r²SCAN predicts that a neutral scandium monovacancy in SSc₂Te (No. 194) (32 atoms per supercell) has a mean outward shift of the defect site's first shell of neighbours of 0.022 Å and a largest shift of a host atom of 0.071 Å. r²SCAN predicts that a neutral Ge-on-Sn antisite (next to 1 Si and 3 Sn) in Sn3Ge7Si2 (P3m1) (36-atom cell) has a mean outward shift of the defect site's first shell of neighbours of -0.149 Å and a largest shift of a host atom of 0.162 Å. r²SCAN predicts that neutral antisite cobalt on the silicon sublattice in CoRhSi₂Sr₂ (No. 115) (24 atoms per supercell) has a mean outward shift of the defect site's first shell of neighbours of 0.022 Å and a largest shift of a host atom of 0.054 Å. r²SCAN gives a neutral S vacancy (site 2 of 2) in La2S3 (C2/m) (30-atom cell) a mean outward shift of the defect site's first shell of neighbours of 0.067 Å and a largest shift of a host atom of 0.228 Å. r²SCAN gives a neutral lanthanum monovacancy in AlLaPtSi₂ (No. 107) (45 atoms per supercell) a mean outward shift of the defect site's first shell of neighbours of -0.048 Å and a largest shift of a host atom of 0.209 Å. r²SCAN gives a neutral Fe vacancy in WFe4Zn (F-43m) (24-atom cell) a mean outward shift of the defect site's first shell of neighbours of -0.161 Å and a largest shift of a host atom of 0.218 Å. PBEsol gives a neutral cobalt monovacancy in CoGaPtTi (No. 160) (32 atoms per supercell) a mean outward shift of the defect site's first shell of neighbours of -0.028 Å and a largest shift of a host atom of 0.040 Å. PBEsol gives a neutral hydrogen monovacancy (11-fold site) in Ac₂H₄S (No. 166) (49 atoms per supercell) a mean outward shift of the defect site's first shell of neighbours of -0.010 Å and a largest shift of a host atom of 0.074 Å. r²SCAN predicts that neutral antisite platinum on the gold sublattice in AuPt₃Si₄Sr₂ (No. 115) (40 atoms per supercell) has a mean outward shift of the defect site's first shell of neighbours of -0.069 Å and a largest shift of a host atom of 0.084 Å. r²SCAN predicts that a neutral silicon monovacancy in AuCu₂S₄Si (No. 121) (32 atoms per supercell) has a mean outward shift of the defect site's first shell of neighbours of -0.110 Å and a largest shift of a host atom of 0.463 Å. r²SCAN predicts that a neutral Hf vacancy in HfFePtAl (F-43m) (32-atom cell) has a mean outward shift of the defect site's first shell of neighbours of -0.182 Å and a largest shift of a host atom of 0.386 Å. r²SCAN predicts that a neutral Cu vacancy (site 2 of 5) in AuCu7Sn8 (P2/m) (32-atom cell) has a mean outward shift of the defect site's first shell of neighbours of -0.073 Å and a largest shift of a host atom of 0.149 Å. r2SCAN+D3(BJ) gives a neutral Br vacancy (2-fold site) in RbTaSBr4 (C2) (28-atom cell) a mean outward shift of the defect site's first shell of neighbours of 0.210 Å and a largest shift of a host atom of 0.427 Å. r2SCAN+D3(BJ) predicts that a neutral tellurium monovacancy (site 2 of 3) in SeTaTe₃Zr (No. 156) (24 atoms per supercell) has a mean outward shift of the defect site's first shell of neighbours of 0.006 Å and a largest shift of a host atom of 0.022 Å. r²SCAN gives a neutral chlorine monovacancy in cesium silver iron chloride double perovskite (40 atoms per supercell) (remark: not the ground state) a mean outward shift of the defect site's first shell of neighbours of 0.107 Å and a largest shift of a host atom of 0.247 Å. HSE06 predicts that a neutral Bi vacancy in KP2BiS6 (P21) (40-atom cell) has a mean outward shift of the defect site's first shell of neighbours of 0.082 Å and a largest shift of a host atom of 1.115 Å. r²SCAN predicts that a neutral Ga vacancy (site 3 of 3) in HfRh4Ga3 (P4/mmm) (32-atom cell) has a mean outward shift of the defect site's first shell of neighbours of 0.044 Å and a largest shift of a host atom of 0.099 Å. r²SCAN gives a neutral Mg vacancy (site 2 of 2) in Mg3Au12In (P4/mmm) (32-atom cell) a mean outward shift of the defect site's first shell of neighbours of -0.039 Å and a largest shift of a host atom of 0.097 Å. r²SCAN gives neutral antisite tin on the mercury sublattice in Cu₂HgS₂Se₂Sn (No. 5) (32 atoms per supercell) a mean outward shift of the defect site's first shell of neighbours of 0.120 Å and a largest shift of a host atom of 0.440 Å. r²SCAN predicts that a neutral yttrium monovacancy in GaSrY (No. 129) (24 atoms per supercell) has a mean outward shift of the defect site's first shell of neighbours of 0.104 Å and a largest shift of a host atom of 0.201 Å. r²SCAN predicts that a neutral silver monovacancy (6-fold site) in Ag₃S₈Ti₃ (No. 166) (28 atoms per supercell) has a mean outward shift of the defect site's first shell of neighbours of 0.111 Å and a largest shift of a host atom of 0.117 Å. r²SCAN gives a neutral As vacancy in SrPd2SnAs (P4/nmm) (30-atom cell) a mean outward shift of the defect site's first shell of neighbours of 0.060 Å and a largest shift of a host atom of 0.096 Å. r²SCAN predicts that neutral antisite tellurium on the platinum sublattice in Pd₂PtSe₃Te₃ (No. 156) (36 atoms per supercell) has a mean outward shift of the defect site's first shell of neighbours of 0.248 Å and a largest shift of a host atom of 0.312 Å. r²SCAN gives a neutral Co vacancy (4-fold site) in Co9B2Si4 (I-42m) (30-atom cell) a mean outward shift of the defect site's first shell of neighbours of -0.110 Å and a largest shift of a host atom of 0.186 Å. r²SCAN predicts that a neutral rhodium monovacancy in BNi₂RhSc (No. 123) (30 atoms per supercell) has a mean outward shift of the defect site's first shell of neighbours of -1.066 Å and a largest shift of a host atom of 1.066 Å. r²SCAN gives neutral antisite zinc on the copper sublattice (next to 6 Cu, 5 La and 1 Zn) in Cu₈La₃Zn (No. 156) (36 atoms per supercell) a mean outward shift of the defect site's first shell of neighbours of 0.025 Å and a largest shift of a host atom of 0.109 Å. r²SCAN predicts that a neutral Sr vacancy in Ba2SrAg (R3m) (28-atom cell) has a mean outward shift of the defect site's first shell of neighbours of -1.117 Å and a largest shift of a host atom of 1.127 Å. r²SCAN gives a neutral gallium monovacancy (site 3 of 3) in Ga₄PtSr₂Zn₃ (No. 115) (30 atoms per supercell) a mean outward shift of the defect site's first shell of neighbours of -0.222 Å and a largest shift of a host atom of 0.694 Å. r²SCAN predicts that a neutral silver monovacancy (site 4 of 5) in Ag₁₂MgSn₃ (No. 123) (32 atoms per supercell) has a mean outward shift of the defect site's first shell of neighbours of -0.035 Å and a largest shift of a host atom of 0.107 Å. r2SCAN+rVV10 gives a neutral lead monovacancy (site 1 of 4) in Pb₄S₃Te (No. 6) (32 atoms per supercell) a mean outward shift of the defect site's first shell of neighbours of 0.014 Å and a largest shift of a host atom of 0.259 Å. HSE06 predicts that a neutral Ti vacancy in Ca2TiO4 (Fddd) (28-atom cell) (remark: doubtful: the run may have ended in a false, metastable or unconverged electronic or spin state) has a mean outward shift of the defect site's first shell of neighbours of -0.153 Å and a largest shift of a host atom of 0.269 Å. r²SCAN gives neutral antisite zirconium on the rhodium sublattice (site 3 of 3) in La₂Rh₄Sb₃Zr (No. 115) (30 atoms per supercell) a mean outward shift of the defect site's first shell of neighbours of 0.118 Å and a largest shift of a host atom of 0.509 Å.